Computed values

Q: What does GGA-PBE give for Cu3NbSe3S (R3m) (+2% biaxial strain parallel to (11-20))?
A: The me* is 1.13 m_e.

Task: estimate the GGA-PBEsol result for GaScO3 (R3) (in the unit cell of GaAlO3).
Answer: me* 1.57 m_e

Task: estimate the r2SCAN meta-GGA result for Mg2Cd2S3Se (Cmmm).
Answer: me* 0.21 m_e

Q: What does revTPSS give for Al5PAs4 (R3m) (under biaxial strain of +1% in the (0001) plane, other dimensions fixed)?
A: The me* is 0.32 m_e.

Q: What does GGA-PBE give for LiCdPO4 (I-4)?
A: The me* is 0.57 m_e.

Task: estimate the GGA-PBEsol result for Mg2TiGeO6 (R3) (+3.6% biaxial strain in the (0001) plane).
Answer: me* 1.26 m_e

Task: estimate the DFT-LDA result for InGa2Al2N5 (Cm).
Answer: me* 0.22 m_e

Task: estimate the GGA-PBE result for HfZrO4 (P-4m2) (under +2.25% shear between [110] and [001]).
Answer: me* 0.92 m_e

Task: estimate the GGA-PBE result for Mg4As2BrCl (P2/m) (remark: doubtful).
Answer: me* 0.29 m_e

Q: What does GGA-PBEsol give for NaNbO3 (R3m) ([0001] axis strained by +1.6%, remaining dimensions unchanged)?
A: The me* is 0.76 m_e.

Q: What does DFT-LDA give for B1 SrTe (+0.8% biaxial strain parallel to (001)) (remark: doubtful)?
A: The me* is 0.33 m_e.

Q: What does PBE+D3(BJ) give for Bi2Te2Se (R3m) (-1.6% uniaxial strain along [1-100])?
A: The me* is 0.10 m_e.

Q: What does SCAN give for MgSb2O6 (P42/mnm)?
A: The me* is 0.29 m_e.

Task: estimate the PBE+D3(BJ) result for CuBiSCl2 (Cmcm) (uniaxial strain ∥ [100]: -2%).
Answer: me* 0.45 m_e

Task: estimate the r2SCAN meta-GGA result for chalcopyrite AgInS2 (I-42d) (-3% biaxial strain parallel to (110)).
Answer: me* 0.13 m_e

Q: What does PBEsol+D3(BJ) give for α-NaOH?
A: The me* is 0.47 m_e.

Q: What does GGA-PBE give for K4NaCl5 (C2/m) (-2% biaxial strain parallel to (001))?
A: The me* is 0.44 m_e.

Task: estimate the GGA-PBEsol result for NaPF6 (Fm-3m).
Answer: me* 0.68 m_e

Task: estimate the PBE+D3 result for SnGeSi4N8 (Pm) ([100] axis strained by +2.4%, remaining dimensions unchanged).
Answer: me* 0.44 m_e

Q: What does GGA-PBE give for BaLa3As3S (P-6m2)?
A: The me* is 1.09 m_e.

Task: estimate the PBE+D3(BJ) result for demicheleite-(Br) (BiSBr).
Answer: me* 0.38 m_e

Q: What does GGA-PBE give for In2Ga2SeTe3 (Fmm2) (+1.5% biaxial strain parallel to (100))?
A: The me* is 0.17 m_e.

Task: estimate the DFT-LDA result for Rb2CdF2Cl2 (P4/mmm).
Answer: me* 0.47 m_e

Q: What does r2SCAN meta-GGA give for Rb2CsScF6 (I4/m)?
A: The me* is 0.52 m_e.